crystal & space group & method & remark & E_form [eV atom⁻¹] & measured \\
\hline
c-BP & - & SevenNet-l3i5 (machine-learned potential) & - & -0.42 & formation enthalpy = -0.5985 eV/atom (cubic, 298 K) \\
Ca₃Tl₂Cd & P3̄m1 & LDA & - & -0.53 & - \\
B₂NP & P3m1 & revPBE & - & -0.15 & - \\
Cu3Au-type NbIr₃ & - & r2SCAN & doubtful: it includes the strain energy of another functional's geometry & -0.67 & - \\
PtSnO₂ & R3̄m & r2SCAN & - & -0.74 & - \\
VTaC₂ & P6̄m2 & r2SCAN & - & -0.51 & - \\
LaAlSi & P6̄m2 & r2SCAN & - & -0.74 & - \\
AlCu & Pmma & PBEsol & - & -0.20 & AlCu (C2/m): formation enthalpy = -9.8 kcal/mol (298 K) \\
beta-PbO2 & P42/mnm & r2SCAN & - & -1.00 & formation enthalpy = -277 kJ/mol (tetragonal) \\
TiNbRu2 & P4/mmm & LDA & - & -0.48 & - \\
Ti₂TaWN₂ & P4mm & r2SCAN+SOC & - & -0.60 & - \\
half-Heusler TiNiSi & - & SCAN & - & -0.85 & - \\
TaSiC₂ & R3̄m & PBEsol & - & 0.06 & - \\
Ti₂RuCu & P4mm & PBE & doubtful: it includes the strain energy of another functional's geometry & -0.18 & - \\
MoSiC₂ & R3m & PBEsol & - & 0.28 & - \\
GeSiO₄ & I4̄ & PBEsol & - & -2.26 & - \\
Ti₃BPb & Pm3̄m & PET-OMAD-S (machine-learned potential) & - & -0.41 & - \\
B2 LuAu & - & PBE & - & -0.87 & - \\
LaNi₂Si₂ & I4/mmm & MACE-MPA-0 (machine-learned potential) & - & -0.79 & - \\
HfZrTiN₃ & I4mm & r2SCAN & - & -1.90 & - \\
Mg₃PbS₄ & Pm3̄m & LAK & - & -1.21 & - \\
HfPd₂Li & Fm3̄m & PET-OMAD-S (machine-learned potential) & - & -0.63 & - \\
In₂PAs & R3̄m & MACE-MPA-0 (machine-learned potential) & - & -0.02 & - \\
NiWMoAl & F4̄3m & LDA & - & 0.08 & - \\
RhCuAl₂ & P4/mmm & r2SCAN & - & -0.70 & - \\
WTaNb₂C₄ & P4/mmm & PBEsol & - & -0.44 & - \\
In₂AlPAs₂ & I4̄m2 & SevenNet-0 (machine-learned potential) & - & -0.32 & - \\
WSi & Pm-3m & PW91 & - & 0.18 & - \\
LaIn₃ & Pm3̄m & AM05 & doubtful: it includes the strain energy of another functional's geometry & -0.51 & formation enthalpy = -209 kJ/mol (AuCu3 type, 298 K, calorimetry) \\
Cs₃RbBr₄ & Pm3̄m & LDA & - & -2.21 & - \\
Ti2AgAl & P3m1 & PBEsol & - & -0.12 & - \\
AgCuSn & R3m & PBEsol & - & 0.16 & - \\